According to transition-state theory on rev-vdW-DF2//r2SCAN+rVV10, the reaction O-H* + ZnEt2 → O-ZnEt* + C2H6 (ZnEt2 = diethylzinc) at a full inhibitor layer of butanethiol (bound by BuSH + OH* → C4H9S* + H2O; 3.3 per nm²) on amorphous HfO2 with 6.7 OH per nm² (1.19 nm² cell, gas at 10 Pa) (remark: not checked against measurements; one patch of a glass that a learned potential made; with estimated vibrations) has an activation energy for reaction out of the adsorbed state from the Arrhenius equation at 250 °C of 0.37 eV, a log10 of the forward rate constant from the adsorbed state (s⁻¹) at 250 °C of 9.6, a log10 of the backward rate constant (s⁻¹) at 250 °C of 0.3 and a log10 of the fraction of impinging molecules that react at 250 °C of -4.6.
At the RPBE//r2SCAN+rVV10 level, the reaction imidazole → N2C3H3* + H* (by N-H scission) on bare Ru(0001) surface (in-plane cell area 1.01 nm²) (remark: r2SCAN+rVV10 missed its lab check on barriers) shows an activation energy E_a referenced to the adsorbed state of 0.73 eV and a transition-state energy relative to the separated reactants of 0.51 eV.
According to rev-vdW-DF2//r2SCAN+rVV10, the reaction Mo(CO)2(NO)* + H2 → Mo(CO)(NO)(H2)* + CO on TiN(111), with a full layer of O in the places of the next N, and H on one O in three, carrying the product of O-H* + Mo(MeCp)(CO)2(NO) → O-Mo(CO)2(NO)* + MeCpH (in-plane cell area 0.93 nm²) (remark: not checked against measurements; a higher saddle may lie on the way) has an activation energy E_a referenced to the adsorbed state of 1.60 eV and a transition-state energy relative to the separated reactants of 1.49 eV.
At the ωB97M-V//r2SCAN+rVV10 level, the reaction N-H* + MoOCl4 → N-MoCl4(OH)* on α-cristobalite SiO2(101) surface with 4.9 NH2 groups per nm² (in-plane cell area 1.63 nm²) (remark: not checked against measurements; includes a surface proton's move; other bonds change too; the slab has a lower form; the surface is metastable, as it has a lower form) shows a reaction energy from the separated reactants to the adsorbed products of 0.34 eV.
According to transition-state theory on optB88-vdW//r2SCAN+rVV10, bis(diethylamino)silane adsorbed on a full inhibitor layer of butanethiol (bound by BuSH → C4H9S* + ½ H2; 6.1 per nm²), less one molecule per cell, on bare Cu(111) surface (at a gas pressure of 10 Pa, in a 1.48 nm² simulation cell) (remark: not checked against measurements; with estimated vibrations) has a log₁₀ of the equilibrium fractional surface coverage of the undissociated molecule at 250 °C, reactions excluded of -6.6.
At the r2SCAN+rVV10 level, the reaction Zr(NMe2)4 → Zr(NMe2)3* + NMe2* (Zr(NMe2)4 = tetrakis(dimethylamido)zirconium) at a full inhibitor layer of aniline (bound by aniline → C6H6N* + ½ H2; 2.7 per nm²) on bare W(110) surface (in-plane cell area 1.48 nm²) (remark: an unconfirmed saddle) shows a Zr–N distance between the reacting atoms in the transition state of 3.10 Å, a Zr–W distance between the reacting atoms in the transition state of 4.72 Å and a N–W distance between the reacting atoms in the transition state of 2.25 Å.
According to rev-vdW-DF2//r2SCAN+rVV10, the reaction O-H* + Ru(EtCp)(dmpd) → O-Ru(EtCp)* + Hdmpd (Ru(EtCp)(dmpd) = (2,4-dimethylpentadienyl)(ethylcyclopentadienyl)ruthenium) on amorphous MoO3 with an OH density of 4.1 nm⁻², as a model of native Mo oxide (in-plane cell area 1.46 nm²) (remark: r2SCAN+rVV10 missed its lab check on barriers; an electron probably moves on adsorption; from a constrained structure, not a true saddle; its electronic state is in doubt; one patch of a glass that a learned potential made; the adsorbed molecule is an ion) has an activation energy E_a referenced to the adsorbed state of 0.85 eV.
At the rev-vdW-DF2//r2SCAN+rVV10 level, the reaction [C5H14NSi]* + Hf(NMe2)4 → NMe2* + [C5H14NSi]Hf(NMe2)3* (Hf(NMe2)4 = tetrakis(dimethylamido)hafnium) at a full inhibitor layer of (dimethylamino)trimethylsilane (bound by SiMe3(NMe2) → SiC5H14N* + ½ H2; 2.0 per nm²) on bare Rh(111) surface (in-plane cell area 0.99 nm²) (remark: not checked against measurements; from a constrained structure, not a true saddle; its electronic state is in doubt; r2SCAN+rVV10's magnetism here may be an artefact) shows a transition-state energy relative to the separated reactants of 3.13 eV and an activation energy E_a referenced to the adsorbed state of 3.99 eV.